LDA gives HgAg3 (space group Pm-3m) a unit-cell edge length a of 4.071 Å, a ρ_calc of 12.90 g cm⁻³, an average nearest-neighbor distance ⟨d_NN⟩ of 2.879 Å and a shortest interatomic distance of 2.879 Å. Measurements on HgAg3 (luanheite, hexagonal) find a density of 12.5 g/cm³.
r2SCAN gives C_N in layered hexagonal AlN (sublattice concentration 1/24) a unit-cell edge length a of 3.295 Å, a lattice constant c of 4.154 Å, a ⟨d_NN⟩ (dopant site, 5-fold coordination) of 2.014 Å and a change in average atomic volume of 0.832 %.
r2SCAN gives Nb2CN (space group Imm2) a unit-cell edge length a of 3.003 Å, a unit-cell edge length b of 5.721 Å and a lattice constant c of 5.205 Å.
PBE gives W4GaS8 (space group F-43m) a unit-cell edge length a of 9.798 Å, a ρ_calc of 7.497 g cm⁻³, an average nearest-neighbor distance ⟨d_NN⟩ of 2.347 Å and a shortest interatomic distance of 2.316 Å.
PBE+D3(BJ) gives Bi substituting for Sn in WSnSe4 (space group P-6m2) (1 in 4) a unit-cell edge length a of 3.469 Å, a lattice constant c of 13.02 Å, a ⟨d_NN⟩ (dopant site, 6-fold coordination) of 2.829 Å and a change in average atomic volume of 1.259 %.
PBEsol predicts that a two-dimensional structure of SnSO4 has a unit-cell edge length a of 5.398 Å, a unit-cell edge length b of 7.633 Å, an average nearest-neighbor distance ⟨d_NN⟩ of 1.600 Å, a geometric thickness (center to center of the outermost atoms) of 4.834 Å and a mean bond length at the S site for 4-fold coordination of 1.494 Å.
PBEsol gives a sheet of Sc2SeS2 a unit-cell edge length a of 3.716 Å, an average nearest-neighbor distance ⟨d_NN⟩ of 2.556 Å, a geometric thickness (center to center of the outermost atoms) of 5.948 Å and a mean bond length at the S site for 3-fold coordination of 2.584 Å.
PBEsol predicts that Au_Fe in full-Heusler TaFe2Al (sublattice concentration 1/16) has a unit-cell edge length a of 5.892 Å, a ⟨d_NN⟩ (dopant site, 8-fold coordination) of 2.636 Å and a change in average atomic volume of 2.365 %.
PBE predicts that Sn_In (site 2 of 2) in In (space group P63/mmc) (6.25% Sn doping) has a unit-cell edge length a of 3.397 Å, a lattice constant c of 11.06 Å, a ⟨d_NN⟩ (dopant site, 12-fold coordination) of 3.380 Å and a change in average atomic volume of 0.252 %.
r2SCAN predicts that Hf_Ti in α-Ti (sublattice concentration 1/36) has a unit-cell edge length a of 2.944 Å, a lattice constant c of 4.649 Å, a ⟨d_NN⟩ (dopant site, 12-fold coordination) of 2.947 Å and a change in average atomic volume of 0.840 %.
PBE predicts that vanadium on the Hf site (next to 2 C and 1 N) in Hf2Ti2CN (space group Pm) (12.5% V doping) has a unit-cell edge length a of 5.154 Å, a unit-cell edge length b of 3.179 Å, a lattice constant c of 5.154 Å, a ⟨d_NN⟩ (dopant site, 3-fold coordination) of 2.112 Å and a change in average atomic volume of -2.250 %.
PBEsol predicts that Hg3Zn2SeTe4 (space group Cm) has a unit-cell edge length a of 7.657 Å, a unit-cell edge length b of 4.420 Å and a lattice constant c of 18.30 Å.
PBE+D3(BJ) predicts that Bi substituting for Se (next to 3 Mo) in TaMoS2Se2 (space group P3m1) (1 in 8) has a unit-cell edge length a of 3.298 Å, a lattice constant c of 12.37 Å, a ⟨d_NN⟩ (dopant site, 3-fold coordination) of 2.901 Å and a change in average atomic volume of 1.057 %.
PBEsol gives Ta_Hf in HfGeO4 (space group Pmn21) (sublattice concentration 1/4) a unit-cell edge length a of 3.065 Å, a unit-cell edge length b of 9.322 Å, a lattice constant c of 4.634 Å, a ⟨d_NN⟩ (dopant site, 6-fold coordination) of 2.006 Å and a change in average atomic volume of 0.254 %.
PBEsol gives Si_As (site 1 of 2) in Al7P2As2Sb3 (space group Cm) (sublattice concentration 1/6) a unit-cell edge length a of 7.107 Å, a unit-cell edge length b of 4.104 Å, a lattice constant c of 23.88 Å, a ⟨d_NN⟩ (dopant site, 4-fold coordination) of 2.440 Å and a change in average atomic volume of -0.106 %.
PBE predicts that NaS (space group P31m) has a unit-cell edge length a of 7.671 Å and a lattice constant c of 5.383 Å.
PBEsol gives O_N (site 2 of 2) in beta-Si3N4 (6.25% O doping) a unit-cell edge length a of 7.580 Å, a lattice constant c of 2.967 Å, a ⟨d_NN⟩ (dopant site, 3-fold coordination) of 1.802 Å and a change in average atomic volume of 0.648 %.
r2SCAN predicts that Br_Se in Zr2As3Se (space group P4mm) (sublattice concentration 1/4) has a unit-cell edge length a of 3.827 Å, a lattice constant c of 8.068 Å, a ⟨d_NN⟩ (dopant site, 5-fold coordination) of 2.934 Å and a change in average atomic volume of 0.765 %.
PBE gives Si substituting for P (site 3 of 4) in TaNb2AsP2 (space group Cm) (1 in 12) a unit-cell edge length a of 12.02 Å, a unit-cell edge length b of 3.395 Å, a lattice constant c of 10.15 Å, a ⟨d_NN⟩ (dopant site, 6-fold coordination) of 2.596 Å and a change in average atomic volume of 0.285 %.
rev-vdW-DF2 gives a sheet of PbSnSe3 a unit-cell edge length a of 3.991 Å, a unit-cell edge length b of 6.918 Å, an average nearest-neighbor distance ⟨d_NN⟩ of 2.792 Å, a geometric thickness (center to center of the outermost atoms) of 7.259 Å and a mean bond length at the Se site for 3-fold coordination of 2.796 Å.
PBEsol gives TaNbCo4 (space group F-43m) a unit-cell edge length a of 6.636 Å.
PBEsol gives Sr_Y in Na3CaYSe4 (space group P-43m) (sublattice concentration 1/4) a unit-cell edge length a of 6.547 Å, a ⟨d_NN⟩ (dopant site, 4-fold coordination) of 3.096 Å and a change in average atomic volume of 3.043 %.
PBE predicts that a slab model of the (100) surface of HfZrSi2 (~11 Å thick, indexed on the ordered crystal's axes) has a unit-cell edge length a of 3.799 Å, a unit-cell edge length b of 6.957 Å, an average nearest-neighbor distance ⟨d_NN⟩ of 2.618 Å and a geometric thickness (center to center of the outermost atoms) of 9.081 Å.
PBE predicts that Ge_As (site 1 of 4) in Ga3As2Bi (space group Cm) (12.5% Ge doping) has a unit-cell edge length a of 22.09 Å, a unit-cell edge length b of 4.156 Å, a lattice constant c of 7.414 Å, a ⟨d_NN⟩ (dopant site, 4-fold coordination) of 2.470 Å and a change in average atomic volume of -0.048 %.